Simulation summary

DFT-HSE06 gives SrLaAsS (#160) (+5.4% shear strain between [11-20] and [0001]) a theoretical minimum vertical band gap of 1.622 eV.